Simulation summary

| Compound | Case | Functional | Remark | C_Q (e²qQ/h) of ⁶⁷Zn [MHz] | EFG tensor asymmetry |
|---|---|---|---|---|---|
| In-Ga-Zn oxide (amorphous, 5:1:6 metal atomic ratio) | Zn atom (bonded to 3 O and 1 H; to 3 O without the defect; 2.17 Å from the defect) at interstitial H (charge -1; as H on metal; nearest metals Zn at 1.7 Å, In at 1.9 Å, Zn at 2.2 Å, Zn at 3.3 Å and Zn at 3.3 Å) | DFT-r2SCAN | such values missed their lab check; a learned potential made the glass; usually not the lowest form at this charge | 48.6 | 0.31 |